Computed values

Within detailed balance with unit sticking on RPBE//rev-vdW-DF2, HCN adsorbed on the Ir(211) surface (remark: the same calculation in rev-vdW-DF2 missed its lab check on binding energies) is found to have a log10(k_des/s⁻¹) at 200 °C of 1.8, a log10(k_des/s⁻¹) at 300 °C of 4.3 and a log10(k_des/s⁻¹) at 400 °C of 6.0.
Rh on W's site in free-standing monolayer 2H-WS2 was studied in rev-vdW-DF2 (remark: not checked against measurements), where its neutral formation energy relative to fcc Rh and bcc W equals 3.76 eV.
(dimethylamino)trimethylsilane adsorbed on amorphous SiO2 functionalized with 4.1 Si-CH3 groups per square nanometer (surface cell area 1.45 nm²) was studied in optB88-vdW//r2SCAN+rVV10 (remark: not checked against measurements; one patch of a glass that a learned potential made; the slab may have a lower form), where its molecular adsorption energy (negative if bound) equals -0.85 eV.
Within optB88-vdW//r2SCAN+rVV10, an inhibitor layer of 3-hexyne (bound by hexyne + H* → C6H11*) on Mo native oxide, modeled as a-MoO3 with 4.1 OH/nm² (surface cell area 1.46 nm²) (remark: r2SCAN+rVV10 missed its lab check on layers' densities and losses; one patch of a glass that a learned potential made) is found to have a reaction energy per additional molecule on increasing the coverage from 0 to 0.7 nm⁻² of -2.07 eV, a reaction energy per additional molecule on increasing the coverage from 0.7 to 1.4 nm⁻² of -1.76 eV, a reaction energy per additional molecule on increasing the coverage from 1.4 to 2 nm⁻² of -1.83 eV, a reaction energy per additional molecule on increasing the coverage from 2 to 2.7 nm⁻² of -1.76 eV and a reaction energy per additional molecule on increasing the coverage from 2.7 to 3.4 nm⁻² of -0.98 eV.
Within HSE06 on r2SCAN geometries, cubic GaAs in F-43m (under (001)[110] shear, all other stress components relaxed) (remark: the same calculation in r2SCAN missed its lab check) is found to have an estimated ideal shear strength (ISS) at the peak strain from r2SCAN of 11.7 GPa.
Within optB88-vdW//rev-vdW-DF2, cyclo[C(CHCH)CHCHCHCHCH]* on Ru(0001) (remark: the same calculation in rev-vdW-DF2 missed its lab check) is found to have a ΔE_form (ref. CH4(g) and H2(g)) of 5.80 eV.
Within HSE06-D3(BJ)//r2SCAN+rVV10, the etch step CH3F(g) → CH3 (on 1 O) + F (on 1 Ti) (CH3F breaking its C-F bond) on bare anatase TiO2(001) (1.28 nm² supercell) (remark: not checked against measurements; a higher saddle may lie on the way; the saddle covers only a later part of the step; the saddle covers only part of the step) is found to have an E_a,rev of 3.29 eV.
Within RPBE + transition-state theory with r2SCAN vibrations, the Si adatom on Mo/Si-terminated A15 Mo3Si(211) (ideal surface with the energetically preferred termination) (remark: the same calculation in r2SCAN missed its lab check on pure metals' adatoms; a lower path may exist; this ideal face wouldn't be stable in equilibrium) is found to have a lg D_defect (D in cm²/s, 300 °C, along [01-1]) of -14.2.
Within r2SCAN+rVV10, the etch step (*Si)GeH2F → *SiH + GeHF(g) (GeHF leaving) on Si(111) with one H on each top Si atom (1.15 nm² supercell) (remark: other bonds change too; the saddle covers only a later part of the step) is found to have a Si-H separation at the saddle point (bond formed in the reaction) of 1.81 Å, an interatomic Ge-H distance in the activated complex (bond cleaved by the reaction) of 1.69 Å, an interatomic Ge-Si distance in the activated complex (bond cleaved by the reaction) of 2.74 Å and a lower bound on the imaginary frequency of the transition state of 28 cm⁻¹.
Within optB88-vdW//rev-vdW-DF2, F atom transfer from adsorbed SiF2 to the Si-terminated C54-TiSi2(111) surface, leaving SiF* (remark: the same calculation in rev-vdW-DF2 missed its lab check; the surface itself rearranges) is found to have an activation energy from the adsorbed reactant of 0.92 eV and an apparent activation energy relative to the gas-phase reactant of -0.69 eV.
the gas-phase ion-pair formation e⁻ + InMe2(CF3) → InMe2⁺ + CF3⁻ + e⁻ was studied in CCSD(T)//ωB97X-D3(BJ) (remark: not checked against measurements), where its 0 K thermochemical limit for the reaction equals 6.93 eV.
Within RPBE//rev-vdW-DF2, Al(acac)(CH3) adsorbed on Al-terminated θ-CuAl2(001) (acac: acetylacetonate) (remark: the same calculation in rev-vdW-DF2 missed its lab check) is found to have an E_f (vs. Al(s), CH4(g), H2O(g), H2(g)) of 4.80 eV.
An O atom (in C2F3O2; bonded to C, and to Hf of the surface; one of 2 alike) of reacted CF3COOH (split into C2F3O2 (on Hf) and H (on O)) on a-HfO2 with OH coverage of 6.7 nm⁻² (coverage 0.84 × 10¹⁴ cm⁻²) was studied in PBEsol ΔSCF on r2SCAN+rVV10 geometries (remark: not checked against measurements; one small patch, and a learned potential made the glass; other products may be lower), where its O 1s binding energy shift relative to O bonded to C in gas-phase CF3COOH equals -2.65 eV.
An In atom (bonded to 4 O at 1.98 to 2.12 Å) in amorphous InGaZnO4 with a low mass density of 4.75 g cm⁻³ (melt-quench model no. 4, without defects) was studied in r2SCAN with semicore states (remark: such values missed their lab check, which had only other elements; a learned potential made the glass), where its C_Q(¹¹⁵In) equals -362 MHz.
hexagonal PbZr2C in P63/mmc (structure optimized with r2SCAN) was studied in r2SCAN, where its average Fermi velocity equals 6.93 ×10⁵ m/s.
Within ωB97M-V/SMD//B3LYP-D4, the first transition state for cleavage of the Si-N bond in the silicon nitride cluster model SiF3-NHSiH3 by aqueous NH2O⁻ (3 further explicit waters, etchant at 1 mol/L, associative path; at this point: Si-N forms and H transfer) is found to have a Si-N Wiberg bond order (bond to the leaving group) of 0.97, a net atomic charge of the silicon centre from intrinsic atomic orbitals of 1.94 e, a net atomic charge of the leaving N from IAO population analysis of -1.38 e and a Wiberg bond index of the forming Si–N bond of 0.20.
The reaction H2(g) + Cl* → H* + HCl(g) (exchange with a surface group; the two bonds swap partners) at a surface Ge atom on Cl-covered Ge(001)-2×1 (2.56 nm² cell) was studied in transition-state theory on r2SCAN+rVV10 (remark: not checked against measurements), where its log10 of the number of barrier crossings per second per free site from the gas at 1 Torr, 300 °C equals -10.7, its log10 of the number of barrier crossings per second per free site from the gas at 1 Torr, 400 °C equals -8.4 and its log10 of the number of barrier crossings per second per free site from the gas at 1 Torr, 500 °C equals -6.8.
the gas-phase EI fragmentation pathway TaF(NH2) + e⁻ → Ta(NH2) + F⁺ + 2e⁻ was studied in PBE0-D3(BJ)//ωB97X-D3(BJ) (remark: not checked against measurements; a ground state's spin is unsure), where its 0 K thermochemical limit for the reaction equals 23.87 eV.
the surface reaction MoOCl3_ads → MoOCl2_ads + Cl_ads on single-crystal Mo(321) was studied in RPBE//rev-vdW-DF2 (remark: this method puts whole depositions too far uphill), where its reaction energy with each species adsorbed separately equals -0.92 eV.
A freestanding 1.23 nm (111) film of cubic CoSi2 in Fm-3m (slab of 12 atomic layers cleaved to leave Si 0.77 Å above the underlying Co plane on each face, upper face carrying an ordered array of 8.2 H adatoms per nm²) was studied in RPBE on rescaled r2SCAN geometries, where its Fermi-level DOS normalized per conductor atom equals 0.464 states/(eV atom).
MoOF4 adsorbed on a full inhibitor layer of butanethiol (bound by BuSH → C4H9S* + ½ H2; 5.6 per nm²) on pristine (100) surface of TiN (surface cell area 1.78 nm², p = 10 Pa) was studied in transition-state theory on rev-vdW-DF2//r2SCAN+rVV10 (remark: not checked against measurements; its electronic state is in doubt; the adsorbed precursor is ionized, so this holds only at about one per cell; the reference layer relaxed to a lower form; with estimated vibrations), where its log10 of the equilibrium fractional coverage of the molecular (non-dissociated) precursor state at 400 °C, ignoring its reactions equals -8.5.
Within transition-state theory on PBE0-D3(BJ), the gas-phase reaction Ta(NEt2)5 + H2O → Ta(NEt2)4(OH) + HNEt2 (remark: not checked against measurements; the reactants first form a complex; the barrier from the reactants' complex may be much higher) is found to have a log10 of the pseudo-first-order rate coefficient (s⁻¹) at 200 °C under 100 Pa of the co-reactant of 0.8, a log10 of the pseudo-first-order rate coefficient (s⁻¹) at 300 °C under 100 Pa of the co-reactant of 0.9 and a log10 of the pseudo-first-order rate coefficient (s⁻¹) at 400 °C under 100 Pa of the co-reactant of 1.0.
Within r2SCAN+rVV10, tetragonal (P42/nmc) Hf0.5Zr0.5O2 with Gd on 18.8% of the cation sites and compensating vacancies on 4.69% of the O sites (stress-free, one quasi-random Hf13Zr13Gd6O61 cell) (remark: the tetragonal cell is distorted, and is tetragonal only on average; nearer to cubic than to tetragonal) is found to have an effective coordination number of Gd of 7.4, a mean bond length at Gd sites of 2.354 Å, an effective coordination number of Hf of 6.7, a mean bond length at Hf sites of 2.136 Å, an effective coordination number of Zr of 6.7 and a mean bond length at Zr sites of 2.157 Å.
Within r2SCAN, Au in an interstitial position in bixbyite In2O3 (remark: the spin is unsure; a lower state may be missing) is found to have an unpaired electron number in the q = +4 state of 1, an unpaired electron number in the q = +2 state of 1, an unpaired electron number in the q = +1 state of 0.0, an Au local moment for q = +4 (PAW sphere) of 0.26 Bohr magnetons and an Au local moment for q = +2 (PAW sphere) of 0.33 Bohr magnetons.